Within r2SCAN+rVV10, TiIrCoAl [F-43m] (pressurized to 4 GPa) is found to have a magnetization M of 0.2 Bohr magnetons per atom.